Computed values

According to PET-OMat-S (machine-learned potential), V2S5 [I4/mmm, tetragonal] has a volume of 29.6 Å³/atom.
At the PBEsol level, Al8P7As [Pmm2] shows a volume of 20.8 Å³/atom.
According to PBE+D3(BJ), TiPtS2Se2 [P2/m, monoclinic] has a volume of 19.7 Å³/atom.
At the SevenNet-0 (machine-learned potential) level, TaMoCN [Pmm2, orthorhombic] shows a volume of 10.9 Å³/atom.
At the LDA level, MoMn2Si [Fm-3m, cubic] shows a volume of 11.6 Å³/atom.
At the PET-OMat-S (machine-learned potential) level, KLaTi2O6 [P4/mmm, tetragonal] (uniaxially strained by -3% along [100]) shows a volume of 12.0 Å³/atom.
According to PBE, Ti2Si3C3Sn2 [R3m, rhombohedral] has a volume of 15.9 Å³/atom.
According to PET-MAD-S 1.6 (machine-learned potential), Au4Ag [R-3m, rhombohedral] has a volume of 17.7 Å³/atom.